DFT results

BiFe₂AlO₆ (space group R3)
functional: LDA
total magnetic moment per atom: 0.0 μ_B/atom

ordered Ta₀.₅Nb₀.₅P₂ (space group Cm), +3.6% [100] uniaxial strain
functional: PBEsol
strain energy: 20.66 meV per atom
uniaxial stress (tension positive): 11.53 GPa

SnSi₅C₆ (space group P3m1)
functional: PET-OMAD-S+D3(BJ) (machine-learned potential)
polycrystalline shear modulus in the Voigt-Reuss-Hill approximation: 147.6 GPa
Hill-averaged Young's modulus: 356.2 GPa
elastic stiffness c11: 417.8 GPa
elastic stiffness c12: 113.1 GPa
elastic stiffness c13: 66.54 GPa
elastic stiffness c33: 494.2 GPa

Cd₃MgZn₂O₆ (space group P31m), +1% [11-20] uniaxial strain
functional: r²SCAN
strain energy: 0.348 meV per atom
uniaxial stress (tension positive): 0.799 GPa